First-principles data

[r2SCAN+rVV10] cubic C(111) with a rhombohedral RbNdS2(10-14) overlayer, coincidence cell 3: shortest interfacial contact distance = 1.86 angstrom
[r2SCAN+rVV10] rhombohedral CaSnO3(10-14) with an orthorhombic Ru2Si(001) overlayer: shortest interfacial contact distance = 1.68 angstrom, interface dipole = 0.808 eV
[r2SCAN+rVV10] cubic PbS(110) with a tetragonal Mo3B2(201) overlayer: shortest interfacial contact distance = 2.41 angstrom, interface dipole = 0.717 eV
[r2SCAN+rVV10] Pm-3m NdZn(111) on R-3m LiRhO2(0001): shortest interfacial contact distance = 2.39 angstrom, interface dipole = 2.71 eV
[r2SCAN+rVV10] hexagonal BaNiO3(10-10) with a hexagonal HfB2(0001) overlayer: shortest interfacial contact distance = 1.97 angstrom, interface dipole = 2.25 eV
[r2SCAN+rVV10] Fm-3m TiN(100) on I-42d AgInSe2(110): shortest interfacial contact distance = 2.58 angstrom, interface dipole = -2.30 eV
[r2SCAN+rVV10] cubic Si(111) with a hexagonal NbSe2(0001) overlayer: shortest interfacial contact distance = 2.34 angstrom
[r2SCAN+rVV10] trigonal InSiTe3(0001) with a cubic Fe(111) overlayer: shortest interfacial contact distance = 2.19 angstrom, interface dipole = -0.966 eV
[r2SCAN+rVV10] rhombohedral Sr3P2O8(0001) with a hexagonal ThNi2(0001) overlayer: shortest interfacial contact distance = 2.06 angstrom, interface dipole = 2.58 eV
[r2SCAN+rVV10] tetragonal Ag2ZnSnS4(001) with a cubic Al(100) overlayer: shortest interfacial contact distance = 2.63 angstrom, interface dipole = -0.374 eV
[r2SCAN+rVV10] cubic Si(111) with a rhombohedral SnSb2Te4(0001) overlayer, coincidence cell 2: shortest interfacial contact distance = 2.61 angstrom
[r2SCAN+rVV10] P63/mmc Mg(10-11) on Pca21 HfO2(110): shortest interfacial contact distance = 1.97 angstrom, interface dipole = 1.18 eV
[r2SCAN+rVV10] cubic BAs(110) with a cubic PdAs2(110) overlayer: shortest interfacial contact distance = 2.03 angstrom, interface dipole = -0.408 eV
[r2SCAN+rVV10] Fm-3m Al(111) on P2/c YTaO4(001): shortest interfacial contact distance = 1.85 angstrom, interface dipole = 0.232 eV
[r2SCAN+rVV10] rhombohedral Ca2AsI(10-14) with a cubic Al(100) overlayer: shortest interfacial contact distance = 2.77 angstrom, interface dipole = 1.40 eV
[r2SCAN+rVV10] orthorhombic LiB3O5(100) with an orthorhombic FeAl6(100) overlayer: shortest interfacial contact distance = 1.82 angstrom, interface dipole = 1.40 eV
[r2SCAN+rVV10] tetragonal ScVO4(101) with a cubic Cu3Au(110) overlayer: shortest interfacial contact distance = 1.97 angstrom, interface dipole = 0.888 eV
[r2SCAN+rVV10] Pm-3m FeCo(110) on Fd-3m C(110): shortest interfacial contact distance = 2.07 angstrom
[r2SCAN+rVV10] cubic LiI(110) with a cubic NiSi2(110) overlayer: shortest interfacial contact distance = 2.81 angstrom, interface dipole = 0.461 eV
[r2SCAN+rVV10] Im-3m Nb(111) on P-3m1 Pr2O2Se(0001): shortest interfacial contact distance = 2.05 angstrom, interface dipole = 1.27 eV
[r2SCAN+rVV10] tetragonal MgF2(101) with an orthorhombic Cu3Sn(100) overlayer: shortest interfacial contact distance = 2.33 angstrom, interface dipole = 0.512 eV
[r2SCAN+rVV10] Fd-3m C(111) on F-43m YNiSb(110), fit 2: shortest interfacial contact distance = 1.98 angstrom
[r2SCAN+rVV10] P-6m2 WN(0001) on Pnma Sr3SiO(010): shortest interfacial contact distance = 2.37 angstrom, interface dipole = 4.76 eV
[r2SCAN+rVV10] P63/mmc PdTe(0001) on P63/mmc LaSeF(0001), fit 4: shortest interfacial contact distance = 2.51 angstrom, interface dipole = -0.0638 eV